DFT results

DFT-r2SCAN predicts that Al$_{2}$As$_{5}$GaIn$_{3}$P (#8) has an electron effective mass of 0.08 mₑ. r²SCAN+D3(BJ) gives Hf4ZrS5Se5 (Cm) (remark: doubtful) an electron effective mass of 0.60 mₑ. r²SCAN+rVV10 predicts that a rhenium atom occupying a zinc lattice site (Re$_{\mathrm{Zn}}$) in TeZn (1 in 16) has a net μ$_{spin}$ per cell of 1 μ_B and a max. atomic spin moment m$_{s}$ of 0.595 μ_B. PET-OMat-S (machine-learned potential) gives NbPt$_{5}$Ta$_{3}$ (#44) a G$_{H}$ of 69.48 GPa, an E$_{Hill}$ of 188.8 GPa, a highest zone-center phonon frequency of the computed cell of 209.0 cm-1, an energy relative to the composition-weighted average of Ta$_{4}$Pt$_{5}$ and Nb$_{4}$Pt$_{5}$ in their I4/mmm forms of -1.187 meV/atom, a Poisson's ratio (Hill) of 0.359 and an aggregate compressional wave velocity V$_{P}$ of 4.195 km/s. PET-OMat-S (machine-learned potential) predicts that Cu$_{2}$MgMnS$_{4}$ (#121) has a formation energy per atom of -0.61 eV per atom. DFT-PBEsol predicts that the (010) surface of PdPt3Ge2 (Pmc21) (15.2 Å film) has an average DOS within approximately ±0.2 eV of the Fermi level of 0.289 states/eV per atom. DFT-HSE06 predicts that a cobalt atom occupying a nickel lattice site (Co$_{\mathrm{Ni}}$) in MgNi$_{2}$ (#227) (1 in 16) has an average DOS within approximately ±0.4 eV of the Fermi level of 0.266 states/eV per atom, a spin polarization P close to the Fermi level of 2.51 % and a max. atomic spin moment m$_{s}$ of 1.844 μ_B. r²SCAN+D3(BJ) gives a neutral sulfur-site vacancy (V$_{\mathrm{S}}$) (site 4 of 4) in Pt$_{2}$S$_{2}$SeTe (#156) (36-atom cell) an average outward breathing displacement of the defect's nearest neighbours of 0.043 angstrom and a maximum change in position of a host atom of 0.203 angstrom. DFT-HSE06 gives AlBGa$_{3}$InP$_{6}$ (#8) a calculated density of 3.861 g/cm³, a mean distance to the closest neighbouring atom of 2.246 angstrom, a lattice constant a of 19.88 angstrom, a cell length b of 3.799 angstrom, a unit-cell parameter c of 6.610 angstrom and a conventional unit cell angle β of 109.3 deg. DFT-HSE06 gives a (001) slab of CuPtSb (#64) (12.9 Å film) (remark: doubtful: it includes the strain energy of another functional's geometry) a surface energy σ of 1.24 J/m2. DFT-PBEsol predicts that Cu$_{6}$Se$_{2}$TeY$_{6}$ (#189) has a formation energy per atom of -0.80 eV per atom. rSCAN gives a molybdenum atom occupying a tantalum lattice site (Mo$_{\mathrm{Ta}}$) (site 3 of 3) in C$_{7}$Ta$_{6}$Ti (#166) (16.7% Mo) an average DOS within approximately ±0.4 eV of the Fermi level of 0.342 states/eV per atom. r²SCAN+rVV10 gives a (010) slab of Co$_{2}$MoSi$_{3}$Ti$_{3}$ (#38) (10.7 Å film) an average DOS within approximately ±0.2 eV of the Fermi level of 0.725 states/eV per atom. HISS predicts that a (11$\bar{2}$0) slab of CrI$_{6}$TlV (#149) (3.5 Å film) (remark: doubtful: it includes the strain energy of another functional's geometry) has a surface energy σ of 0.13 J/m2. r²SCAN+rVV10 gives a gallium atom occupying a zinc lattice site (Ga$_{\mathrm{Zn}}$) in CrMgN$_{4}$Zn$_{2}$ (#31) (1 in 8) a net μ$_{spin}$ per cell of 1 μ_B and a max. atomic spin moment m$_{s}$ of 0.637 μ_B. vdW-DF3-opt1 gives a lead atom occupying a molybdenum lattice site (Pb$_{\mathrm{Mo}}$) in Al$_{5}$Mo (#15) (1 in 6) an average DOS within approximately ±0.4 eV of the Fermi level of 0.376 states/eV per atom.